Calculated properties

crystal, system, theory, remark, result
"thermal ALD of Mo on Mo(321) from MoO2I2, then HCOOH", "doses: 10 Pa for 2 s then 100 Pa for 10 s, with 5 s purges", a mean-field microkinetic model on optB88-vdW//rev-vdW-DF2 (worse than guessing on published processes), "this model missed its lab check; every site acts as a step edge in the model; saturation is unsure, as dense layers rebuild the surface; no growth of Mo, with solid MoO2 favoured; that may be false, as this functional puts deposition too far uphill; the precursor alone deposits more if its residues can form a compound", net Mo GPC at 300 °C 0.00 atoms/nm²
"thermally activated (plasma-free) ALD of MoSi2 on tetragonal MoSi2(112) with Si termination, exposures in the order Mo(C6H6)2, SiHCl3, H2", "doses: 10 Pa for 2 s then 100 Pa for 10 s then 100 Pa for 10 s, with 5 s purges", a mean-field microkinetic model on rev-vdW-DF2 (worse than guessing on published processes), "this model missed its lab check; the model has no sink for the precursor's carbon, so any that stays limits growth; some by-products' volatility is assumed; no growth of MoSi2; that may be false, as this functional puts deposition too far uphill; the lack of growth may be false, as a ligand can't leave in the model", net Mo GPC at 100 °C 0.00 atoms/nm²; net Si GPC at 100 °C 0.00 atoms/nm²; net Mo GPC at 200 °C 0.00 atoms/nm²; net Si GPC at 200 °C 0.00 atoms/nm²
thermal ALD cycle MoO2Br2 → purge → SiCl4 → purge → H2 → purge for Mo3Si on the Si-terminated (110) surface of Mo3Si, "doses: 10 Pa for 2 s then 100 Pa for 10 s then 100 Pa for 10 s, with 5 s purges", a mean-field microkinetic model on r2SCAN+rVV10//rev-vdW-DF2 (worse than guessing on published processes), "this model missed its lab check; saturation is unsure, as dense layers rebuild the surface; no growth of Mo3Si, with solid SiO2 favoured; that may be false, as this functional puts deposition too far uphill; not yet steady", net Mo GPC at 100 °C 0.00 atoms/nm²; net Si GPC at 100 °C 0.0099 atoms/nm²; net Mo GPC at 200 °C 0.0086 atoms/nm²; net Si GPC at 200 °C 0.0074 atoms/nm²